Simulation summary

| Compound | Space group | Case | Method | Result |
|---|---|---|---|---|
| GeMnY(001) surface | #62 | terminated by a half-occupied layer of Mn over a half-occupied layer of Mn and Ge | r²SCAN | sphere-integrated magnetisation of the outermost manganese atoms 4.20 Bohr magnetons |
| O8RuTi3(001) surface | #71 | terminated by 2 O over Ti3RuO4 | r²SCAN | sphere-integrated magnetisation of the outermost ruthenium atoms 1.22 Bohr magnetons |
| CoBr2 | P-3m1 | (10-10) surface, ending in Br over Co | r2SCAN+U+rVV10 | sphere-integrated magnetisation of the outermost cobalt atoms 2.64 Bohr magnetons |
| CeGa6Pd(001) surface | #123 | terminated by a half-occupied layer of Ce over Ga | r²SCAN | sphere-integrated magnetisation of the outermost cerium atoms 0.98 Bohr magnetons |
| Cr3Cu2GeS8(0001) surface | #166 | terminated by a half-occupied layer of Ge over Cu | r²SCAN | sphere-integrated magnetisation of the outermost chromium atoms 2.60 Bohr magnetons |
| Co3Fe(100) surface | #123 | terminated by a half-occupied layer of Co over FeCo | r²SCAN | sphere-integrated magnetisation of the outermost cobalt atoms 2.00 Bohr magnetons; sphere-integrated magnetisation of the outermost iron atoms 3.02 Bohr magnetons |
| Fe4MnSi3(010) surface | #38 | terminated by 2 Si over 2 Fe | r²SCAN | sphere-integrated magnetisation of the outermost iron atoms 2.34 Bohr magnetons; sphere-integrated magnetisation of the outermost manganese atoms 3.25 Bohr magnetons |
| half-Heusler FeSbV(100) surface | - | terminated by a half-occupied layer of Fe over VSb | r²SCAN | sphere-integrated magnetisation of the outermost iron atoms 2.61 Bohr magnetons; sphere-integrated magnetisation of the outermost vanadium atoms 2.07 Bohr magnetons |
| MnPdSb4(110) surface | #10 | terminated by 2 Sb over MnPd | r²SCAN | sphere-integrated magnetisation of the outermost manganese atoms 3.70 Bohr magnetons |
| Ni2In-type GaMnPt(10-11) surface | - | terminated by a half-occupied layer of Mn over Ga | r²SCAN | sphere-integrated magnetisation of the outermost manganese atoms 4.13 Bohr magnetons |
| IrNiO6Pt(10-10) surface | #163 | terminated by PtO2 (out of PtIrO4) over IrO2 (out of PtIrO4) and Ni2O4 | r²SCAN | sphere-integrated magnetisation of the outermost iridium atoms 0.33 Bohr magnetons; sphere-integrated magnetisation of the outermost nickel atoms 1.44 Bohr magnetons |
| BaCaO9P2V(100) surface | #14 | terminated by a half-occupied layer of O over a half-occupied layer of O and O | r2SCAN+U | sphere-integrated magnetisation of the outermost vanadium atoms 0.73 Bohr magnetons |